Simulation summary

With r²SCAN+D4, we obtain for V6MoSe14 (Cm) (remark: the magnetic order is undecided) a largest atomic moment of 1.04 μB, a magnetisation of 0.00 T and a lead of parallel spins over the best other order of -1 meV per magnetic atom. Calculations on Ag3Cl2F2 (P-1) with DFT-r2SCAN (remark: the magnetic order is undecided) yield a largest atomic moment of 0.20 μB, a magnetisation of 0.06 T, a size of the spin polarisation at Fermi level of 19 % and a lead of parallel spins over the best other order of 3 meV per magnetic atom. With DFT-r2SCAN, we obtain for Sc3Co2Al (Fd-3m) a largest atomic moment of 1.23 μB, a magnetisation of 0.00 T, a size of the spin polarisation at Fermi level of 0.00 % and a lead of parallel spins over the best other order of -21 meV per magnetic atom. Calculations on CuIn2Al2F15 (R-3c) with r²SCAN+rVV10 (remark: the magnetic order is undecided) yield a largest atomic moment of 1.24 μB, a magnetisation of 0.10 T and a lead of parallel spins over the best other order of 0.0 meV per magnetic atom. Calculations on SrMnO3 (Pm-3m) with DFT-HSE06 yield a largest atomic moment of 2.53 μB, a magnetisation of 0.00 T and a lead of parallel spins over the best other order of -91 meV per magnetic atom. When it is measured, the ordered moment is 2.6 μB (cubic, for Mn, 77 K). With DFT-r2SCAN, we obtain for Gd17Bi7O36 (P3m1) (remark: the magnetic order is undecided) a largest atomic moment of 6.88 μB, a magnetisation of 0.09 T and a lead of parallel spins over the best other order of -4 meV per magnetic atom. Calculations on Ba4W3O12 (R-3m) with DFT-r2SCAN yield a largest atomic moment of 0.50 μB, a magnetisation of 0.00 T, a size of the spin polarisation at Fermi level of 0.00 % and a lead of parallel spins over the best other order of -10 meV per magnetic atom. Calculations on MoGa6Al7Sb6As7N (R3) with r²SCAN+rVV10 (remark: the magnetic order is undecided) yield a largest atomic moment of 1.68 μB, a magnetisation of 0.05 T and a lead of parallel spins over the best other order of 0.0 meV per magnetic atom. With r²SCAN+U, we obtain for Ca9Ni8FeO18 (C2/m) a largest atomic moment of 3.52 μB, a magnetisation of 0.00 T and a lead of parallel spins over the best other order of -1 meV per magnetic atom. With DFT-r2SCAN, we obtain for LaCu3Ti4O12 (Im-3) (remark: the magnetic order is undecided) a largest atomic moment of 0.50 μB, a magnetisation of 0.11 T, a size of the spin polarisation at Fermi level of 100 % and a lead of parallel spins over the best other order of 2 meV per magnetic atom. With DFT-r2SCAN, we obtain for GdTa7O19 (P-6c2) (remark: the magnetic order is undecided) a largest atomic moment of 6.90 μB, a magnetisation of 0.24 T and a lead of parallel spins over the best other order of 0.0 meV per magnetic atom. With DFT-r2SCAN, we obtain for NaCrTiO4 (P21/m) a largest atomic moment of 2.36 μB, a magnetisation of 0.00 T and a lead of parallel spins over the best other order of -14 meV per magnetic atom. Calculations on Sr(VO)2(AsO4)2 (P212121) with r²SCAN+U (remark: the magnetic order is undecided) yield a largest atomic moment of 0.76 μB, a magnetisation of 0.00 T and a lead of parallel spins over the best other order of 0.0 meV per magnetic atom. Calculations on Co5Cu3Al7Si (R3m) with DFT-r2SCAN yield a largest atomic moment of 1.18 μB, a magnetisation of 0.07 T, a size of the spin polarisation at Fermi level of 18 % and a lead of parallel spins over the best other order of -9 meV per magnetic atom. Calculations on Cu3Sc4O8 (R-3m) with DFT-r2SCAN (remark: the magnetic order is undecided) yield a largest atomic moment of 0.27 μB, a magnetisation of 0.06 T, a size of the spin polarisation at Fermi level of 100 % and a lead of parallel spins over the best other order of 0.0 meV per magnetic atom. With DFT-HSE06, we obtain for RbSr3Cu11CoO16 (Cm) a largest atomic moment of 1.72 μB and a magnetisation of 0.08 T. Calculations on Pb8Tb18NiI18 (P-3m1) with r²SCAN+rVV10 (remark: 4f moments left out) yield a largest atomic moment of 0.13 μB, a magnetisation of 0.02 T, a size of the spin polarisation at Fermi level of 45 % and a lead of parallel spins over the best other order of 16 meV per magnetic atom. With r²SCAN+U+rVV10, we obtain for Mn13Ge2I24 (P-1) (remark: the magnetic order is undecided) a largest atomic moment of 4.62 μB, a magnetisation of 0.20 T and a lead of parallel spins over the best other order of -1 meV per magnetic atom. With DFT-r2SCAN, we obtain for U2Mo2C3 (C2/m) a largest atomic moment of 1.36 μB, a magnetisation of 0.00 T, a size of the spin polarisation at Fermi level of 0.00 % and a lead of parallel spins over the best other order of -21 meV per magnetic atom. Calculations on Zr5Ag2Sb (I4/mcm) with r²SCAN+rVV10 yield a largest atomic moment of 0.52 μB, a magnetisation of 0.00 T and a size of the spin polarisation at Fermi level of 0.00 %. With r²SCAN+rVV10, we obtain for Al7Cr3Te14 (R-3) (remark: the magnetic order is undecided) a largest atomic moment of 3.55 μB, a magnetisation of 0.18 T, a size of the spin polarisation at Fermi level of 100 % and a lead of parallel spins over the best other order of 1 meV per magnetic atom. With DFT-r2SCAN, we obtain for TaCo (Pm-3m) a largest atomic moment of 1.69 μB, a magnetisation of 0.74 T, a size of the spin polarisation at Fermi level of 32 % and a lead of parallel spins over the best other order of 48 meV per magnetic atom. With r²SCAN+U, we obtain for Cr4Mo2O9 (P-3c1) a largest atomic moment of 2.44 μB, a magnetisation of 0.00 T and a lead of parallel spins over the best other order of -143 meV per magnetic atom. With DFT-r2SCAN, we obtain for Mn15TcN16 (Im-3m) a largest atomic moment of 3.33 μB, a magnetisation of 0.08 T, a size of the spin polarisation at Fermi level of 3 % and a lead of parallel spins over the best other order of -118 meV per magnetic atom. Calculations on Ca3VO4 (R-3m) with r²SCAN+U yield a largest atomic moment of 2.24 μB, a magnetisation of 0.00 T and a lead of parallel spins over the best other order of -89 meV per magnetic atom. Calculations on ScNbBi2 (P-3m1) with r²SCAN+rVV10 yield a largest atomic moment of 0.99 μB, a magnetisation of 0.00 T, a size of the spin polarisation at Fermi level of 0.00 % and a lead of parallel spins over the best other order of -69 meV per magnetic atom. With r²SCAN+U+rVV10, we obtain for Cu3O4 (C2/m) (remark: the magnetic order is undecided) a largest atomic moment of 0.38 μB, a magnetisation of 0.16 T, a size of the spin polarisation at Fermi level of 100 % and a lead of parallel spins over the best other order of 0.0 meV per magnetic atom. Calculations on LuCoC (P42/mmc) with DFT-r2SCAN yield a largest atomic moment of 1.31 μB, a magnetisation of 0.00 T, a size of the spin polarisation at Fermi level of 0.00 % and a lead of parallel spins over the best other order of -55 meV per magnetic atom. With DFT-r2SCAN, we obtain for Ti5Re2O14 (P21/c) a largest atomic moment of 0.64 μB, a size of the spin polarisation at Fermi level of 0.00 % and a lead of parallel spins over the best other order of -38.6 meV per magnetic atom. Calculations on VReN3 (Cmcm) with DFT-r2SCAN yield a largest atomic moment of 0.87 μB, a magnetisation of 0.24 T, a size of the spin polarisation at Fermi level of 50 % and a lead of parallel spins over the best other order of 9 meV per magnetic atom. Calculations on Ca2Nb3Ge4 (P41212) with DFT-r2SCAN (remark: the magnetic order is undecided) yield a largest atomic moment of 0.24 μB, a magnetisation of 0.04 T, a size of the spin polarisation at Fermi level of 5 % and a lead of parallel spins over the best other order of 3.4 meV per magnetic atom. Calculations on Fe8Ga (P-3m1) with DFT-r2SCAN yield a largest atomic moment of 2.81 μB, a magnetisation of 2.23 T, a size of the spin polarisation at Fermi level of 23 % and a lead of parallel spins over the best other order of 52 meV per magnetic atom.